DFT results

Crystal & Symmetry & Method & Rigidity modulus [GPa] & Young modulus [GPa] \\
\hline
AlDy2Ge & Amm2 & r²SCAN & 55 & 135 \\
MoRbBr6 & R-3m & r2SCAN+U+rVV10 & 7 & 17 \\
Rh2Ta & Pnma & r²SCAN & 68 & 188 \\
ZnNi3Mg2 & P6_3/mmc & r²SCAN & 50 & 132 \\
Ga3PSe3 & R3m & r2SCAN+rVV10 & 35 & 88 \\
Al4NiSr & Cmcm & r²SCAN & 57 & 135 \\
MoTa4 & I4/m & r²SCAN & 72 & 194 \\
In3VO7 & Cmcm & r²SCAN & 69 & 182 \\
MgCd2Se3 & Cc & r²SCAN & 16 & 43 \\
Hg3K2F8 & C2/m & r²SCAN & 8 & 21 \\
Al2Ge2O7 & C2/c & r²SCAN & 67 & 171 \\
Y3Ge5 & Fdd2 & r²SCAN & 46 & 116 \\
Ir2Pr3SrGe6 & P6/mmm & r²SCAN & 54 & 134 \\
gamma-In2Se3 & - & r²SCAN & 13 & 33 \\
ScTe & P6_3/mmc & r²SCAN & 34 & 88 \\
Pd7Mo & I4/mmm & r²SCAN & 77 & 204 \\